Simulation summary

Crystal	Symmetry	Functional	Remark	ΔHf [eV per atom]
Ni₂Pd	P3̄m1, trigonal	DFT-PBE	doubtful	0.07